{"formula": "amorphous In-Ga oxide (In:Ga = 2:1)", "case": "In atom (bonded to 6 O; 3.41 Å from the defect) at interstitial H (charge -1; as H on metal; nearest metals In at 1.8 Å, In at 2.0 Å, In at 3.0 Å, In at 3.4 Å and Ga at 3.5 Å)", "xc": "r²SCAN", "remark": "not checked against measurements; a learned potential made the glass; usually not the lowest form at this charge; includes a lasting rearrangement of the glass; without the cell's charged background, about 0.2 eV higher per unit of positive charge; with the core hole its sign may differ", "initial-state In 1s binding-energy shift (relative to its element's mean in the defect-free film) [eV]": 0.09, "initial-state In 1s binding-energy shift (relative to the same atom without the defect) [eV]": -0.12}
{"formula": "amorphous indium zinc oxide with an atomic In:Zn ratio of 2:1", "case": "In atom (neighbours O at 2.06, 2.12, 2.20 and 2.21 Å; H at 1.79 Å; nearest metal Zn at 3.25 Å; 1.79 Å from the defect) at an O vacancy holding one H (charge +1; as H on metal; the missing O was bonded to 4 In; nearest metals In at 2.1 Å, In at 2.2 Å, In at 2.4 Å, In at 2.8 Å and Zn at 3.7 Å)", "xc": "r²SCAN", "remark": "not checked against measurements; a learned potential made the glass; the structure isn't a minimum in HSE06; without the cell's charged background, about 0.2 eV higher per unit of positive charge; with the core hole its sign may differ", "initial-state In 1s binding-energy shift (relative to its element's mean in the defect-free film) [eV]": 0.32, "initial-state In 1s binding-energy shift (relative to the same atom without the defect) [eV]": 0.32}
{"formula": "amorphous In-Ga-Zn oxide (In:Ga:Zn = 2:3:1)", "case": "In atom (bonded to 5 O; 3.68 Å from the defect) at an O vacancy (charge +2; the missing O was bonded to 2 In, 1 Ga and 1 Zn; nearest metals In at 2.3 Å, In at 2.6 Å, Zn at 2.7 Å, Ga at 2.7 Å and In at 3.4 Å)", "xc": "r²SCAN", "remark": "not checked against measurements; a learned potential made the glass; without the cell's charged background, about 0.2 eV higher per unit of positive charge; with the core hole its sign may differ", "initial-state In 1s binding-energy shift (relative to its element's mean in the defect-free film) [eV]": 0.04, "initial-state In 1s binding-energy shift (relative to the same atom without the defect) [eV]": -0.15}
{"formula": "amorphous 4:1:1 indium-gallium-zinc oxide", "case": "In atom (bonded to 6 O; 3.85 Å from the defect) at an O vacancy (charge 0; the missing O was bonded to 4 In; nearest metals In at 1.9 Å, In at 2.2 Å, In at 2.3 Å, In at 2.7 Å and In at 3.9 Å)", "xc": "r²SCAN", "remark": "not checked against measurements; a learned potential made the glass; with the core hole its sign may differ", "initial-state In 1s binding-energy shift (relative to its element's mean in the defect-free film) [eV]": -0.22, "initial-state In 1s binding-energy shift (relative to the same atom without the defect) [eV]": 0.06}